{"formula": "H-passivated Si(100)-2×1 surface made up of H–Si–Si–H dimers", "case": "band of the bend of SiH bonded to three Si (mixed with the symmetric Si-C stretch of CH3 bonded to Si; 3 modes per cell) at the reacting site after the step Si-H* + SiMe3Cl → Si-SiMe3* + HCl, cell area 1.2 nm²", "xc": "PBEsol", "remark": "not checked against measurements; the product may have lower forms; rough, from few k-points", "IR intensity per cell summed over both in-plane directions [km/mol]": 570}
{"formula": "amorphous SiO2 with 4.1 OH/nm²", "case": "band of the bend of OH bonded to Si (mixed with the Si-O stretch of OH bonded to Si; motion of the slab's own bonds; the lower in wavenumber of 2 such; one mode per cell) at the reacting site before the step O-H* + Si2Cl6 → O-Si(SiCl3)Cl2* + HCl (SiCl3 = trichlorosilyl), cell area 1.5 nm²", "xc": "PBEsol", "remark": "not checked against measurements; one small patch, and a learned potential made the glass; less sure, as it couples to atoms that were held; rough, from few k-points", "IR intensity per cell summed over both in-plane directions [km/mol]": 380}
{"formula": "β-phase Si3N4 (0001) surface with areal densities of 6.0 NH2/nm² and 6.0 NH/nm²", "case": "band of the rock of CH3 bonded to C (mixed with the rock of CH3 bonded to N; C-C stretch of CH3 bonded to C; the highest in wavenumber of 3 such; 2 modes per cell) at the reacting site after the step N-H* + Hf(NEtMe)4 → N-Hf(NEtMe)3* + HNEtMe, cell area 1.5 nm²", "xc": "PBEsol", "remark": "not checked against measurements; the product may have lower forms", "IIR per cell (E ⊥ surface) [km/mol]": 1.6}